formula  case  functional  remark  impurity segregation energy from substitutional solution in bulk copper, energetically most favourable site (negative if bound) [eV]
fluorine at the Σ3 (111)[11̄0] symmetric tilt grain boundary in fcc copper  0.66 nm² per solute atom  RPBE  the same calculation in r2SCAN missed its lab check  0.00